Computed values

r2SCAN+D3(BJ) run on Bi4InSe7 in P-3m1, No. 164, +1% biaxial strain parallel to (0001) finished: energy relative to the unstrained cell = 1.032 meV/atom, mean in-plane stress, positive in tension = 0.643 GPa
r2SCAN meta-GGA run on RuPt3GeSi3 in R3 finished: density of states within about 0.2 eV of the Fermi level = 0.360 states/eV per atom
PET-OMat-S (machine-learned potential) run on CuLa3 in Cmcm, No. 63 finished: shear modulus (Hill average) = 16.53 GPa, Young's modulus (Hill average) = 42.42 GPa, Poisson's ratio (Hill average) = 0.283, longitudinal speed of sound in a polycrystal = 2.892 km/s, transverse speed of sound in a polycrystal = 1.591 km/s, elastic Debye temperature = 168.9 K
HSE06 hybrid DFT run on Mn2Fe3AlS8 in R-3m (remark: doubtful) finished: calculated band gap = 0.77 eV
CHGNet 0.3.0 (machine-learned potential) run on NiB2SiO6 in R-3 finished: elastic constant C44 = 43.65 GPa, Poisson's ratio (Hill average) = 0.275, longitudinal speed of sound in a polycrystal = 7.870 km/s, transverse speed of sound in a polycrystal = 4.385 km/s, elastic Debye temperature = 716.0 K
AK13 run on Sn3O4 in P21/c, No. 14, +1.5% [001] uniaxial strain, lateral dimensions fixed finished: hole mass (harmonic mean over directions) = 2.766 m_e
BLYP run on Al2ZnTa in I4/mmm, No. 139 finished: volume = 16.6 Å³/atom
r2SCAN+D3(BJ) run on TiTa2S2Se4 in P3m1 finished: density = 6.694 g/cm³, mean distance to the nearest neighbour = 2.543 Å, lattice constant a = 3.414 Å, lattice constant c = 19.41 Å, mean distance from the Ti site to its 6 nearest neighbours = 2.462 Å
SOGGA11 run on VTa4B6 in Cmmm, No. 65 finished: volume = 10.7 Å³/atom
HSE06 hybrid DFT run on TaBiCa2O6 in Fm-3m, No. 225 finished: formation energy = -2.34 eV/atom
HSE06 hybrid DFT run on Pt3Co4Fe3 in P3m1, No. 156 finished: density of states within about 0.2 eV of the Fermi level = 0.346 states/eV per atom, spin polarisation near the Fermi level = -26.51 %, largest spin moment on one atom = 3.176 μB
r2SCAN+D3(BJ) run on SnTaHfTe6 in P3m1, No. 156 finished: density = 7.600 g/cm³, mean distance to the nearest neighbour = 2.870 Å, lattice constant a = 3.930 Å, lattice constant c = 20.32 Å, mean distance from the Te site to its 3 nearest neighbours = 2.870 Å
r2SCAN meta-GGA run on Rh3Pu in Pm-3m, No. 221, +3.6% biaxial strain parallel to (111) finished: lattice constant a = 4.020 Å, density = 14.18 g/cm³, mean distance to the nearest neighbour = 2.775 Å, shortest distance from Pu to its first shell of neighbours = 2.775 Å, longest distance from Pu to its first shell of neighbours = 2.908 Å, strain normal to the (111) plane = -3.582 %; vs experiment: unstrained Rh3Pu (AuCu3 type, Pm-3m): a = 4.01 Å (polycrystal, 298 K, X-ray powder diffraction)
SevenNet-0 (machine-learned potential) run on Ti5MoCo4 in P4/mmm finished: formation energy = -0.44 eV/atom
r2SCAN+rVV10 run on Al4AgCo3 in P3m1, No. 156 finished: volume = 13.7 Å³/atom
rev-vdW-DF2+U run on C10H22MnN4O16P4 in P-1 (remark: doubtful) finished: mean electron effective mass = 7.38 m_e
DFT (PBEsol) run on Ti8Ru3Cu5 in P4mm finished: elastic constant C33 = 211.1 GPa, elastic constant C44 = 85.17 GPa, Poisson's ratio (Hill average) = 0.327, longitudinal speed of sound in a polycrystal = 5.755 km/s, transverse speed of sound in a polycrystal = 2.916 km/s, elastic Debye temperature = 403.4 K
LAK run on RhCuAl6 in P-6m2 finished: density of states within about 0.2 eV of the Fermi level = 0.317 states/eV per atom
SevenNet-l3i5 (machine-learned potential) run on Mo2Lu2C3 in C2/m, No. 12 finished: volume = 14.2 Å³/atom
DFT (PBEsol) run on MgHgS2 in P3m1 finished: bulk modulus = 58 GPa
DFT (PBEsol) run on TaLaMg2O6 in R3, No. 146 finished: bulk modulus = 126 GPa
PET-OMat-S (machine-learned potential) run on Al6Zn2HfLu3 in R3m, No. 160 finished: elastic constant C44 = 65.49 GPa, Poisson's ratio (Hill average) = 0.202, longitudinal speed of sound in a polycrystal = 4.894 km/s, transverse speed of sound in a polycrystal = 2.991 km/s, elastic Debye temperature = 371.6 K
MACE-MPA-0 (machine-learned potential) run on HgPb3SSe3 in Cm, No. 8 finished: bulk modulus = 22 GPa
HSE06+BSE run on Li9NS3 in Pm-3m, No. 221 finished: reflectance at 589 nm = 15.38 %, refractive index at 589 nm = 2.291
DFT (PBEsol) run on GaNa2H5 in P4/mmm, No. 123 finished: lowest optical phonon at the zone centre (negative if imaginary) = -315.0 cm⁻¹
vdW-DF-cx run on GaMoNb4 in P4/mcc, No. 124 finished: calculated band gap = 0.00 eV
DFT-LDA run on IrAu3 in Pm-3m finished: lowest optical phonon at the zone centre (negative if imaginary) = 108.8 cm⁻¹
TM run on Tl3Pu in Pm-3m, No. 221, +1.5% biaxial strain parallel to (111) finished: density of states within about 0.4 eV of the Fermi level = 1.822 states/eV per atom, largest spin moment on one atom = 5.506 μB
SevenNet-l3i5 (machine-learned potential) run on CrTiHf2N4 in Pmm2, No. 25, under biaxial strain of +1.6% in the (100) plane, other dimensions fixed finished: energy relative to the unstrained cell = 8.554 meV/atom, mean in-plane stress, positive in tension = 7.744 GPa
vdW-DF-C09 run on Al2Co7 in P-3m1, No. 164, moments aligned ferromagnetically (remark: doubtful: it includes the strain energy of another functional's geometry) finished: formation energy = -0.16 eV/atom
HSE06 hybrid DFT run on Ga4AlInN6 in R3, -1% biaxial strain in the (11-20) plane finished: lattice constant a = 5.561 Å, lattice constant c = 15.53 Å, density = 5.996 g/cm³, mean distance to the nearest neighbour = 1.928 Å, shortest distance from Ga to its first shell of neighbours = 1.927 Å, longest distance from Ga to its first shell of neighbours = 1.993 Å
HSE06 hybrid DFT run on U in Im-3m, No. 229 finished: calculated band gap = 0.00 eV; vs experiment: band gap 0 eV (γ (bcc), a metal, no gap)